Simulation summary

Compound  System  Theory  Remark  E_seg (referenced to the film center, negative if favorable) [eV per Al]
freestanding (001)-oriented HfO₂ thin film 6 cation layers thick, cut from the ferroelectric orthorhombic Pca2_1 phase  polar axis c, 1×2 cell, with 2 × (OH⁻ added on the positive face and H⁺ added on the negative face), doped with 1 Al for Hf and 1 interstitial H per 52 Å² cell, dopants in the outermost cation layer at the polarization's positive face  r2SCAN on r2SCAN+rVV10 geometries  the same calculation in r2SCAN+rVV10 missed its lab check  -1.534
freestanding (001)-oriented ZrO₂ thin film 6 cation layers thick, cut from the ferroelectric orthorhombic Pca2_1 phase  polar axis c, 1×2 cell, with 2 × (OH⁻ added on the positive face and H⁺ added on the negative face), doped with 1 Al for Zr and 1 interstitial H per 53 Å² cell, dopants in the outermost cation layer at the polarization's positive face  r2SCAN+rVV10  this method missed its lab check  -1.428